First-principles data

Task: estimate the r2SCAN+rVV10 result for PaLiCsSe3 (#63).
Answer: 5p-projected electron count per Cs site in the occupied bands 6.0, occupied Cs 5p band center relative to the valence band maximum -9.13 eV, 6d-projected electron count per Pa site in the occupied bands 2.4, 5f-projected electron count per Pa site in the occupied bands 1.8, occupied Pa 5f band center relative to the valence band maximum -1.01 eV and 4p-projected electron count per Se site in the occupied bands 4.7

Q: What does r2SCAN+U+rVV10 give for Cu5CdBr12 (C2/m)?
A: The 3d-projected electron count per Cu site in the occupied bands is 9.5, the occupied Cu 3d band center relative to the valence band maximum is -3.37 eV, the 4d-projected electron count per Cd site in the occupied bands is 10, the occupied Cd 4d band center relative to the valence band maximum is -7.47 eV, the 4p-projected electron count per Br site in the occupied bands is 5.4 and the occupied Br 4p band center relative to the valence band maximum is -2.08 eV.